Na3InCl6 (R-3) was studied in GGA-PBEsol, where its volume equals 25.0 Å³/atom. MgSc2Ni (P4/mmm, No. 123) was studied in r²SCAN, where its ΔHf equals -0.28 eV atom⁻¹. Rh4Fe (R-3m, No. 166) (at 12 GPa) was studied in LDA, where its net spin moment equals 0.46 μ_B/atom. Mn4NiGa5 (P4/mmm) was studied in PET-OMat-S (machine-learned potential), where its ΔHf equals -0.19 eV atom⁻¹. Y2PtZnO6 (R-3) was studied in LAK, where its calculated energy gap equals 2.58 eV. La2CoAg (P4/mmm) was studied in r²SCAN (remark: doubtful), where its average electron speed at the Fermi level equals 3.649 10⁵ m/s. Within HSEsol, C2N2 (Pbca, No. 61) (+1% biaxial strain in the (001) plane) is found to have a calculated energy gap of 6.22 eV. GeAs4S7 (P-3m1, No. 164) (on the lattice of GeSb4S7) was studied in TASK, where its CBM effective mass equals 0.23 m_0. Mg2InSbO6 (R3, No. 146) (+1% uniaxial strain along [0001]) was studied in HSE, where its strong-absorption onset (α = 10 μm⁻¹) equals 5.151 eV, its reflectivity at 589 nm equals 8.449 %, its refractive index at a wavelength of 589 nm equals 1.820, its imaginary refractive index (589 nm) equals 0.000, its refractive index at a wavelength of 193 nm equals 2.060 and its imaginary refractive index (193 nm) equals 0.332. Within HISS, Ru2AgCu3 (Amm2) (+3% uniaxial strain along [001], other dimensions held) is found to have a DOS within ~0.2 eV of EF of 0.490 states/eV per atom, an elastic strain energy of 7.887 meV per atom and a uniaxial stress (tension positive) of 5.904 GPa. ScInGaNiO6 (R3, No. 146) was studied in r²SCAN (remark: doubtful), where its maximum local spin moment equals 0.993 Bohr magnetons. Within MACE-MPA-0 (machine-learned potential), ScWRu (Imma, No. 74) is found to have a bulk modulus B of 193 GPa. Zr3As4 (I-43d, No. 220) (-2.4% uniaxial strain along [001]) was studied in SevenNet-0 (machine-learned potential), where its volume equals 19.6 Å³/atom. AuAl3In2Se8 (P-4, No. 81) (on the lattice of AgAl3In2Se8) was studied in HSE, where its calculated minimum direct band gap equals 1.676 eV and its median optical transition energy equals 6.200 eV. Within r²SCAN, YB2C2 (P4/mbm, No. 127) is found to have a volume of 10.2 Å³/atom. Within rev-vdW-DF2, Pb2As2S3Po2 (P-3m1, No. 164) is found to have a volume of 26.7 Å³/atom.